Simulation summary

Compound & System & Method & Remark & log10 of the forward prefactor in s⁻¹ at 250 °C, with the adsorbed state as the initial state & log10 of the rate constant from the adsorbed state in s⁻¹ at 250 °C \\
\hline
bare W(110) & reaction HfCp(NMe2)3 → Hf(C5H5)(NMe2)2* + NMe2* (HfCp(NMe2)3 = (cyclopentadienyl)tris(dimethylamido)hafnium) at a full inhibitor layer of ethanol (bound by EtOH → C2H5O* + ½ H2; 6.7 per nm²), less one molecule per cell,, 1.48 nm² cell, gas at 10 Pa & transition-state theory on r2SCAN+rVV10 & not checked against measurements; a higher saddle may lie on the way; an unconfirmed saddle; the reference layer relaxed to a lower form; with estimated vibrations & 8.2 & -23.2 \\